LAK with a full core hole on r2SCAN geometries gives an O atom (neighbours Ga at 1.82 Å (which has 4 O), Zn at 2.02 Å (5 O), In at 2.08 Å (5 O); 2.38 Å from the defect) at an O vacancy (charge +2; the missing O was bonded to 1 In and 2 Ga; nearest metals In at 2.3 Å, Ga at 2.5 Å, Zn at 2.9 Å, Ga at 3.1 Å and Ga at 3.5 Å) in low-density a-InGaZnO4 model with ρ = 5.53 g·cm⁻³ (smeared by 1 eV, energy axis anchored to the peak position measured for ZnO) (remark: not checked against measurements; a learned potential made the glass) an O K-edge XANES peak height (absolute cross section, peak 1 of 2) of 0.98 Mb and a maximum cross-section σ_max of O K-edge absorption peak 2 of 2 of 0.82 Mb.